Simulation summary

We ran r2SCAN, from the elastic constants on Ge1 Te1 Zr2 [P6₃/mmc, #194] and found that its polycrystalline longitudinal sound velocity is 5.07 km s⁻¹, its polycrystalline shear wave velocity v_s is 2.88 km s⁻¹ and its Debye temperature θ_D calculated from elastic constants is 331 K.